First-principles data

In-Ga-Zn oxide (amorphous, 5:1:6 metal atomic ratio), O atom (neighbours Zn at 1.91 Å (which has 3 O), Zn at 1.97 Å (4 O), Zn at 2.03 Å (4 O), Zn at 2.07 Å (4 O); 2.57 Å from the defect) at an O vacancy holding one H (charge -1; as H on metal; the missing O was bonded to 1 In, 1 Ga and 2 Zn; nearest metals Zn at 2.0 Å, In at 2.1 Å, Zn at 2.3 Å, Ga at 2.4 Å and Zn at 2.9 Å) / r2SCAN ΔSCF (remark: not checked against measurements; a learned potential made the glass; it may ionize in a larger cell; metals trap two of the electrons, and in HSE06 such forms are almost never as stable as charge +1; without the cell's charged background, about 0.2 eV higher per unit of positive charge) / O 1s chemical shift in binding energy, referenced to the average of all O sites in the defect-free film 0.55 eV
surface reaction CH₃F_ads → CH₃_ads + F_ads on IrAl(110), Al/Ir termination / optB88-vdW//rev-vdW-DF2 (remark: the same calculation in rev-vdW-DF2 missed its lab check) / intrinsic activation energy of the surface step, from the adsorbed reactant 0.86 eV / ETS − E(gas-phase reactant) 0.51 eV
amorphous Ga-Zn oxide (Ga:Zn = 5:1), O atom (bonded to 3 Ga; 3.29 Å from the defect) at an O vacancy (charge 0; the missing O was bonded to 3 Ga; nearest metals Ga at 1.6 Å, Ga at 1.6 Å, Ga at 2.3 Å, Ga at 3.3 Å and Ga at 3.7 Å) / LAK on r2SCAN geometries (remark: such values missed their lab check; a learned potential made the glass) / ¹⁷O quadrupole coupling constant (C_Q) 5.92 MHz
α-cristobalite SiO₂(101) slab with single (Q3) silanols at a coverage of 4.9 nm⁻², C atom (in C12H33N4Ti; bonded to 3 H and N; one of 4 alike) of reacted Ti(NEtMe)4 (turned into C12H33N4Ti (with H from the slab, on O)), adsorbed at an areal density of 0.61/nm² / PBEsol ΔSCF on r2SCAN+rVV10 geometries (remark: not checked against measurements; other products may be lower) / core-level C 1s binding-energy shift (relative to C bonded to 3 H and N in gaseous Ti(NEtMe)4) -0.11 eV
In-Ga-Zn oxide (amorphous, 1:1:2 metal atomic ratio), Zn atom (bonded to 3 O; to 4 O without the defect; 3.23 Å from the defect) at an O vacancy (charge 0; the missing O was bonded to 1 In, 1 Ga and 2 Zn; nearest metals Zn at 1.6 Å, In at 1.9 Å, Zn at 2.3 Å, Ga at 2.5 Å and Zn at 3.2 Å) / LAK on r2SCAN geometries (remark: such values missed their lab check; a learned potential made the glass; it may ionize in a larger cell; includes a lasting rearrangement of the glass) / ⁶⁷Zn C_Q 52.1 MHz
interstitial H in amorphous In-Zn oxide (In:Zn = 1:5), charge 0, with H bonded to Zn at 1.74 Å, Zn at 2.23 Å, and 2.25 Å from the nearest O / DFT (r2SCAN) (remark: a learned potential made the glass) / net charge on H by Bader partitioning -0.15 e
gas-phase reaction Si3H8 → SiH3SiH + SiH4 / r2SCAN+rVV10//PBE0-D3(BJ) / reaction enthalpy at 298 K 246.0 kJ mol⁻¹
AlH(N(CH₃)₃) on Mo(110) / rev-vdW-DF2 / total net Bader charge summed over the adsorbate atoms 0.46 e / work function shift on adsorption at 1 adsorbate per 1.12 nm² -1.84 eV / highest adsorbate normal-mode frequency (harmonic approximation) 3042 1/cm
cyclo[C(CH₂CH₃)(SiH)CHCHCHCH]* → EtCp* + SiH* on Ni/Si-terminated NiSi(111) / harmonic transition-state theory on optB88-vdW//rev-vdW-DF2 (remark: the same calculation in rev-vdW-DF2 missed its lab check on barriers; the surface itself rearranges) / decadic logarithm of the forward rate coefficient in s⁻¹ at 200 °C 7.4 / decadic logarithm of the forward rate coefficient in s⁻¹ at 300 °C 8.5 / decadic logarithm of the forward rate coefficient in s⁻¹ at 400 °C 9.2
second transition state in the aqueous oxidation of the Si-Si bond of Si(SiH3)2(OH)-SiH3 (a cluster model of silicon) by H2O2, 3 further explicit waters, etchant at 1 mol/L, multistep oxidation; at this point: Si-O forms, Si-Si breaks, O-O breaks and 3 H transfers / B3LYP-D4/C-PCM / d(Si–Si) for the bond to the leaving group 2.488 Å / imaginary frequency (absolute value) 251 1/cm
clean RuAl(110), surface Ru atom (bonded to 6 Al and 4 Ru, and to C of the adsorbate; 0.1 Å above the adsorbate-free surface's top heavy atom; one of 2 alike) beside reacted InMe3 (split into CH3In (on Al and Ru) and 2 × CH3 (on Al and Ru)), adsorbed at an areal density of 1.00/nm² / RPBE ΔSCF on r2SCAN+rVV10 geometries (remark: its lab check passed, but had no case like this; its calibration, in a metal, may not carry over; other products may be lower) / Ru 3d5/2 binding energy (referenced to the Fermi level, calibrated to one measured line) 278.82 eV
SiI₂OCH(CH₃)₂ adsorbed on C54-TiSi₂(111) with Si termination / rev-vdW-DF2 (remark: this method missed its lab check) / formation energy, gas references CH₄, H₂O, SiH₄, HI and H₂ -1.60 eV
bare a-InGaZnO₄ surface, reacted H2S (split into SH (on Zn) and H (on O)), adsorbed at an areal density of 0.86/nm² / r2SCAN on r2SCAN+rVV10 geometries (remark: one small patch, and a learned potential made the glass; other products may be lower) / ΔE_vac relative to the adsorbate-free surface -0.67 eV
gaseous SnF2Cl⁻, singlet, anion of: chlorodifluorotin / ωB97X-D3(BJ) / harmonic frequency ω_1 (of 6 modes, lowest first) 127 1/cm / harmonic frequency ω_2 (of 6 modes, lowest first) 146 1/cm / harmonic frequency ω_3 (of 6 modes, lowest first) 190 1/cm / harmonic frequency ω_4 (of 6 modes, lowest first) 280 1/cm / harmonic frequency ω_5 (of 6 modes, lowest first) 497 1/cm / harmonic frequency ω_6 (of 6 modes, lowest first) 520 1/cm
HfSiO4 in I41/amd, Bi on Hf's site / DFT (r2SCAN) / unpaired electron count at charge +1 0.0 / unpaired electron count at charge 0 1 / unpaired electron count at charge -1 0.0
amorphous Ga-Zn oxide (Ga:Zn = 1:5), Zn atom (with a share of the trapped electrons; neighbours O at 1.95, 1.98 and 2.08 Å; nearest metal Ga at 2.40 Å; 4.55 Å from the defect) at interstitial H (charge -1; as a hydroxyl; nearest metals Zn at 2.2 Å, Ga at 2.3 Å, Zn at 2.5 Å, Zn at 2.6 Å and Zn at 2.7 Å) / HSE06 ΔSCF on r2SCAN geometries (remark: not checked against measurements; a learned potential made the glass; metals trap two of the electrons, and in HSE06 such forms are almost never as stable as charge +1; includes a lasting rearrangement of the glass; without the cell's charged background, about 0.2 eV higher per unit of positive charge) / Zn 2p chemical shift in binding energy, referenced to the average of all Zn sites in the defect-free film -0.21 eV